DFT results

* amorphous SiO$_{2}$ with 4.1 OH per 100 Å² of surface, reaction [C4H9O3P]H* + HfCp(NMe2)3 → [C4H9O3P]Hf(C5H5)(NMe2)2* + HNMe2 (HfCp(NMe2)3 = (cyclopentadienyl)tris(dimethylamido)hafnium) at a full inhibitor layer of butylphosphonic acid (bound by BuPO3H2 + OH* → PC4H10O3* + H2O; 3.4 per nm²), 1.45 nm² slab cell, gas phase at 10 Pa: transition-state theory on rev-vdW-DF2//r²SCAN+rVV10 (remark: not checked against measurements; from a constrained structure, not a true saddle; one patch of a glass that a learned potential made; the slab has a lower form; the top may be a constrained point on the way into the layer; with estimated vibrations) lg(r$_{net}$ / s⁻¹) per site, competing pathways excluded, T = 150 °C -5.7, lg(r$_{net}$ / s⁻¹) per site, competing pathways excluded, T = 250 °C -5.6, lg(r$_{net}$ / s⁻¹) per site, competing pathways excluded, T = 350 °C -5.5